I trapped at a vacancy of Al in Al3Sc (Pm-3m) (I next to 4 Sc and 8 Al) was studied in PBEsol on rescaled r2SCAN geometries (remark: not checked against measurements; the small cell strains the interstitial, raising its energy), where its binding energy of interstitial iodine to the vacancy excluding ZPE (positive for attraction) equals 4.26 eV and its trapping energy of interstitial iodine at the vacancy (positive if trapping is favourable, including r2SCAN zero-point energy) equals 4.26 eV.
Within r2SCAN+rVV10 on rescaled r2SCAN geometries, the V_N–I complex in TiN (#225) (I with 6 Ti and 12 N neighbors) (remark: not checked against measurements; the small cell strains the interstitial, raising its energy; the small cell strains the trapped impurity, raising its energy) is found to have a binding energy of interstitial iodine to the vacancy excluding ZPE (positive for attraction) of 6.65 eV and a trapping energy of interstitial iodine at the vacancy (positive if trapping is favourable, including r2SCAN zero-point energy) of 6.65 eV.
Within r2SCAN meta-GGA, I trapped at a vacancy in Rh (Fm-3m) (I next to 12 Rh) (remark: not checked against measurements; the small cell strains the interstitial, raising its energy) is found to have a binding energy of interstitial iodine to the vacancy excluding ZPE (positive for attraction) of 7.76 eV and an Eb of interstitial I to the vacancy (with ZPE, Eb > 0 for attraction) of 7.78 eV.